Compound & Case & Method & Remark & Result \\
\hline
Fe3 cluster on freestanding monolayer MoS2 with one in 16 top S atoms missing & lowest form found, unreacted with the surface & r2SCAN+rVV10 & this method missed its lab check; each separated part has a vacancy of its own; rests on an intact structure that is metastable against reacting with the surface & energy released per atom when isolated adatoms aggregate into the cluster (positive if exothermic) -0.42 eV; detachment energy of one atom to an isolated adatom -0.17 eV \\
a bilayer of α-In2Se3-type In2Te3 (fourfold side down) in AbBcA CbBaC stacking & sites lettered from the bottom, anions in capitals & optB86b-vdW & not checked against measurements; rough, as the gap is nearly or fully closed; a layer's own planes slip at some shifts, so it may keep its form only by symmetry & calculated electronic band gap 0.04 eV \\